Computed values

| formula | case | functional | remark | result |
|---|---|---|---|---|
| clean Ir(111) surface | band of the bend of CH bonded to two C and Ir (mixed with the C-C stretch of CH bonded to two C and Ir; the highest in wavenumber of 5 such; 2 modes per cell) at the reacting site before the step C5H5* + H* → CpH (earlier: CpH dissociates at a bond to H), cell covering 1.0 square nanometres | r2SCAN+rVV10 | such values missed their lab check in r2SCAN+rVV10 | harmonic band position averaged over modes with intensities as weights 1378 cm-1; ω_harm (D in place of H) 1263 cm-1 |
| a-SiO2 with OSi(CH3)3 and OH surface densities of 2.1 and 2.1 nm⁻² | band of the antisymmetric Si-O stretch of OH bonded to Si (one mode per cell), cell covering 1.5 square nanometres | PBEsol | such values missed their lab check in r2SCAN+rVV10; one small patch, and a learned potential made the glass | ω_harm 1043 cm-1 |
| β-Si3N4(0001) with 6.0 NH2 and 6.0 NH per nm² | band of the rock of CH3 bonded to C (the higher in wavenumber of 2 such; 2 modes per cell) at the reacting site after the step Ru(dmbd)(CO)3 → Ru(dmbd)(CO)2* + CO (dmbd = 2,3-dimethylbutadiene), 1.5 nm² cell | PBEsol | such values missed their lab check in r2SCAN+rVV10; the product may have lower forms | harmonic band position averaged over modes with intensities as weights 1003 cm-1 |
| gallium(III) nitride | complex formed by Be incorporated on the Ga sublattice and Mn incorporated on the Ga sublattice, charge +1, Cs symmetry, local vibrational mode: the 3rd highest of 3 found about its light atoms, in a phonon gap | RPBE at r2SCAN's lattice | its lab check passed, but had no case like this | harmonic vibrational wavenumber 425 cm-1 |
| unpassivated Si(100) reconstructed into asymmetric dimers with p(2×2) periodicity | band of the Hf-Cl stretch of Cl bonded to Hf (mixed with the motion of the slab's own bonds; the lower in wavenumber of 2 such; 2 modes per cell) at the reacting site after the step HfCl4 → HfCl3* + Cl*, cell covering 1.2 square nanometres | r2SCAN+rVV10 | the product may have lower forms; less sure, as it couples to atoms that were held | harmonic band position averaged over modes with intensities as weights 339 cm-1 |
| InGaZnO4 (amorphous, surface OH: 6.9 nm⁻²) | band of the O-H stretch of hydrogen-bonded OH bonded to Ga and In (the lower in wavenumber of 2 such; one mode per cell) at the reacting site before the step O-SiH2(NEt2)* + H2O → O-SiH2(OH)* + HNEt2 (earlier: SiH2(NEt2)2 binds at O-H and loses NEt2 as HNEt2), cell covering 1.2 square nanometres | rev-vdW-DF2 | such values missed their lab check in r2SCAN+rVV10; one small patch, and a learned potential made the glass | ω_harm 3100 cm-1 |